1. germanium-doped c-BN (F-43m) (Ge on 6.25% of N sites, 5.3×10²¹ Ge atoms per cm³), periodic array of neutral dopants, at the undoped r2SCAN lattice, site symmetry -43m, no spin-orbit coupling: HSE06 on r2SCAN geometries (remark: not checked against measurements; another form is close in energy, and other methods may prefer it; its carriers are neither clearly free nor bound) energy shift of the bottom of the conduction band on doping, with the cores of the host atoms lined up 0.080 eV, fraction of spectral weight preserved at the conduction band edge 93 %, Ge character of the CBM 8.1 %